## ordered PbS0.5Te0.5 in Pmm2, orthorhombic, +1.5% biaxial strain in the (100) plane
r2SCAN results
longest distance from S to its first shell of neighbours: 3.620 Å
strain normal to the (100) plane: -1.014 %

## Sn2S3Se in Pmc21, -1% uniaxial strain along [010]
PBE+D3(BJ) results
longest distance from S to its first shell of neighbours: 2.606 Å
mean transverse strain: 0.262 %

## Mn2SSe in C2/m, -0.8% uniaxial strain along [001]
PBEsol results
longest distance from S to its first shell of neighbours: 2.535 Å
mean transverse strain: 0.221 %

## AgAuS in Fddd, -1.2% biaxial strain in the (001) plane
PBEsol results
longest distance from S to its first shell of neighbours: 2.309 Å
strain normal to the (001) plane: 2.218 %

## ordered W0.25Mo0.75S2 in Imm2, orthorhombic, -1.5% uniaxial strain along [100]
PBE+D3(BJ) results
longest distance from S to its first shell of neighbours: 2.410 Å
mean transverse strain: 0.262 %

## PdS2 in Pbca, -3% uniaxial strain along [001], other dimensions held
PBE+D3(BJ) results
longest distance from S to its first shell of neighbours: 2.347 Å

## Mn2SnS4 in Cmmm, orthorhombic, -1.2% biaxial strain in the (001) plane
PBEsol results
longest distance from S to its first shell of neighbours: 2.557 Å
strain normal to the (001) plane: 0.652 %

## HfSn3S7Se in Pm, monoclinic, +2% uniaxial strain along [100]
PBE+D3(BJ) results
longest distance from S to its first shell of neighbours: 2.736 Å
mean transverse strain: -0.493 %

## ordered PbS0.875Se0.125 in P2/m, monoclinic, -0.75% biaxial strain in the (001) plane
r2SCAN results
longest distance from S to its first shell of neighbours: 3.007 Å
strain normal to the (001) plane: 0.765 %

## Cu2SnS3 in Cm, +1% uniaxial strain along [100]
r2SCAN results
longest distance from S to its first shell of neighbours: 2.524 Å
mean transverse strain: -0.370 %

## MoSTe in Cm, monoclinic, +4.5% uniaxial strain along [001]
PBE+D3(BJ) results
longest distance from S to its first shell of neighbours: 2.424 Å
mean transverse strain: -1.247 %

## NaCrTeS4 in P2/m, monoclinic, -3% uniaxial strain along [010]
PBE results
longest distance from S to its first shell of neighbours: 2.957 Å
mean transverse strain: 0.690 %